Rb2GeAs2 (space group Ibam), S replacing As (SAs), 1 in 12 by PBEsol (remark: doubtful: it relaxed to a cell whose proportions differ from the given one's by over 8%) => net spin moment of the cell 1 μB, largest spin moment on one atom 0.087 μB